GGA-PBEsol predicts that B diffusion along the coincidence interface of Ru(0001) with Ta-terminated WC-type TaN(0001) (16:13 lattice match, 13.9° rotation, strains of 2.2% and 2.2% in TaN) (remark: the same calculation in r2SCAN missed its lab check; an idealized interface) has a barrier to interstitial diffusion of B along [2-1-10] of 2.76 eV and a barrier to interstitial diffusion of B along [01-10] of 2.76 eV.

optB88-vdW//rev-vdW-DF2 predicts that Si₃H₈* dissociation to SiH₃SiH₂* and SiH₃* on the Si-terminated CoSi₂(111) surface at a precoverage of 9.0 Cl nm⁻² (cell cross-section 1.12 nm^2) (remark: the same calculation in rev-vdW-DF2 missed its lab check on clean surfaces' barriers; the surface itself rearranges; may include a further rebuilding of the surface; only an estimate, as no saddle converged; it binds differently on the clean surface) has a difference in gas-referenced transition-state energy between the covered and clean surfaces (covered − clean) of 1.93 eV.

r2SCAN+rVV10 predicts that polar orthorhombic (Pca21) Hf0.5Zr0.5O2 with Sc on 9.38% of the cation sites and V on 9.38% of the cation sites (stress-free, one quasi-random Hf13Zr13Sc3V3O64 cell) has an average effective coordination number of V of 4.4, a mean bond length around V of 1.814 angstrom, an average effective coordination number of O of 3.1 and a mean bond length around O of 2.079 angstrom.

HSE06 on r2SCAN geometries predicts that an O atom (bonded to 2 In and 2 Zn; 2.47 Å from the defect) at an O vacancy holding one H (charge -1; as H on metal; the missing O was bonded to 2 In and 2 Zn; nearest metals Zn at 1.9 Å, In at 2.1 Å, Zn at 2.4 Å, In at 2.5 Å and Zn at 2.9 Å) in amorphous In-Zn oxide (In:Zn = 1:2) (remark: such values missed their lab check; a learned potential made the glass; it may ionize in a larger cell; metals trap two of the electrons, and in HSE06 such forms are almost never as stable as charge +1; includes a lasting rearrangement of the glass) has a C_Q(¹⁷O) of -1.72 MHz.

rev-vdW-DF2 with spin-orbit coupling predicts that single-layer H-MoTe₂ atop a polar single layer of α-In₂Se₃-structured Ga₂Te₃ (2×2 on √3×√3 cells, rotated by 30°, the polar layer strained to fit, the polar layer's dipole away from H-MoTe2, which lies on its sixfold side) (remark: not checked against measurements; rough, as the gap is nearly or fully closed; a negative gap means that bands overlap) has a calculated band gap Eg of -0.04 eV.

r2SCAN+rVV10 predicts that a top In atom (originally bonded to 6 F) carrying 1 THF on (01-12) facet of InF₃ (1.17 nm^2 surface supercell) has a QTAIM charge of the In atom of 2.22 e, a Q_Bader(ligands, total) of 0.12 e, an In atom outward displacement of 0.07 angstrom, a smallest bond length linking the indium atom to the surface of 2.04 angstrom and a number of unbroken bonds between the In atom and the surface of 5.

DD-PBE0 on HSE06 geometries gives Al on Hf's site next to Sc on Hf's site in monoclinic HfO2 (space group P21/c) (charge -1, spin 1/2, about C1 symmetry, nucleus: Hf with 7 O at 2.03 to 2.29 Å, 2.12 Å from the atom with the most spin) (remark: this charge is never the stable one) a ∫(ρ↑ − ρ↓) dV over the atom's Voronoi cell of -0.017 electrons.

HSE06 on r2SCAN geometries predicts that an O atom (bonded to 3 In and 1 Zn; 3.20 Å from the defect) at an O vacancy with one H 2.5 Å away (charge -1; as H on metal; the missing O was bonded to 2 In, 1 Ga and 1 Zn; the metals nearest to the vacant site are In at 1.6 Å, Ga at 1.7 Å, Zn at 2.3 Å, In at 2.6 Å and In at 3.5 Å) in amorphous In-Ga-Zn-O (In:Ga:Zn = 2:3:1) (remark: such values missed their lab check; a learned potential made the glass; metals trap two of the electrons, and in HSE06 such forms are almost never as stable as charge +1) has a C_Q(¹⁷O) of 2.92 MHz.

rev-vdW-DF2 gives CH₃OH(ads) → CH₃O(ads) + H(ads) on Mo(110) at an O precoverage of 10.7 nm⁻² (cell cross-section 1.12 nm^2) (remark: this method missed its lab check on clean surfaces' barriers; the layer rearranges into a lower form than its reference; the layer has a lower arrangement that the search missed) an activation energy of the reverse reaction from the separately adsorbed products of 1.94 eV.

rev-vdW-DF2 predicts that an ordered monolayer of the carboxylic acid C7HF5O2 (R-COOH → RCOO* + H*, R = pentafluorophenyl, H* on a surface anion) on bare ZnO(10-10) in the wurtzite structure (grafting density 3.98 molecules/nm², 2 per simulation cell) (remark: this kind of calculation missed its lab check; such changes were mostly too negative) has a Φ_coated − Φ_uncoated (step in E_vac at zero band bending) of 0.74 eV.

r²SCAN predicts that an O atom (bonded to 3 In and 1 Zn; 3.84 Å from the defect) at interstitial H (charge -1; as a hydroxyl; nearest metals In at 2.4 Å, In at 2.7 Å, In at 2.8 Å, Ga at 2.9 Å and In at 3.4 Å) in amorphous In-Ga-Zn-O (In:Ga:Zn = 10:1:1) (remark: not checked against measurements; a learned potential made the glass; the structure isn't a minimum in HSE06; it may ionize in a larger cell; metals trap two of the electrons, and in HSE06 such forms are almost never as stable as charge +1; includes a lasting rearrangement of the glass; without the cell's charged background, about 0.2 eV higher per unit of positive charge; with the core hole its sign may differ) has an initial-state contribution to the O 1s binding energy shift from the average over O atoms in the defect-free film of 0.41 eV and an initial-state O 1s core-level shift (CLS) from the same atom's binding energy in the pristine structure of 0.20 eV.

HSE06 gives W on Ga's site in wurtzite GaN (space group P63mc) (charge +2, spin 1/2, about Cs symmetry, nucleus: N with 1 W at 1.93 Å and 3 Ga at 2.01 to 2.03 Å, 1.93 Å from the atom with the most spin) an a_iso(¹⁴N) of -2.82 MHz, a dipolar hyperfine coupling T of ¹⁴N (A∥ = A_iso + 2T) of 2.32 MHz, a ¹⁴N nuclear quadrupole coupling constant of 0.70 MHz, an asymmetry of the EFG tensor of 0.46, a ∫(ρ↑ − ρ↓) dV over the atom's Voronoi cell of 0.046 electrons and a s-projected spin magnetization within the atom's PAW sphere of -0.001 electrons.

r2SCAN with a full core hole gives an O atom (neighbours Zn at 1.88 Å (which has 3 O), In at 2.06 Å (4 O), In at 2.12 Å (5 O); 2.43 Å from the defect) at an O vacancy (charge +2; the missing O was bonded to 3 In and 1 Ga; nearest metals In at 2.4 Å, In at 2.5 Å, Ga at 2.6 Å, In at 2.8 Å and Zn at 3.4 Å) in amorphous In-Ga-Zn-O (In:Ga:Zn = 5:1:6) (remark: such values missed their lab check; a learned potential made the glass) an O K-edge absorption onset shift relative to the same atom without the defect of -0.13 eV and a change in oxygen K-edge X-ray absorption centroid energy from that of the same atom without the defect of -0.26 eV.

HSE06-D3(BJ)//r2SCAN+rVV10 predicts that the ligand transfer F* + TiCl4 → Cl* + TiFCl3, which hands Cl to a top La atom (originally bonded to 9 F; already with 2 Cl in place of as many F) on (0001) facet of LaF₃ (1.33 nm^2 surface supercell) (remark: not checked against measurements; other bonds change too) has an energy of reaction between the separated reactants and the separated products of -0.35 eV, an energy of the adsorbed product state with respect to the separated reactants of -1.82 eV and an energy change on desorption of the gaseous product of 1.48 eV.

HSE06 on r2SCAN geometries predicts that an O atom (bonded to 1 In and 2 Ga; 2.68 Å from the defect) at an O vacancy holding one H (charge -1; as H on metal; the missing O was bonded to 3 In and 1 Zn; nearest metals In at 1.8 Å, In at 2.1 Å, Zn at 2.2 Å, In at 2.3 Å and Ga at 3.2 Å) in amorphous In-Ga-Zn-O (In:Ga:Zn = 2:1:1) (remark: such values missed their lab check; a learned potential made the glass; it may ionize in a larger cell; metals trap two of the electrons, and in HSE06 such forms are almost never as stable as charge +1) has a C_Q(¹⁷O) of 5.77 MHz.

transition-state theory with Eckart tunneling on PBE0-D3(BJ)//ωB97X-D3(BJ) predicts that the gas-phase ligand exchange SiHCl3 + SnCl4 → SiCl4 + SnHCl3 (remark: not checked against measurements) has a log10 k at 100 °C (high-pressure limit, k in cm³ molecule⁻¹ s⁻¹) of -33.8, a log10 k at 200 °C (high-pressure limit, k in cm³ molecule⁻¹ s⁻¹) of -29.8, a log10 k at 300 °C (high-pressure limit, k in cm³ molecule⁻¹ s⁻¹) of -27.3 and a log10 k at 400 °C (high-pressure limit, k in cm³ molecule⁻¹ s⁻¹) of -25.4.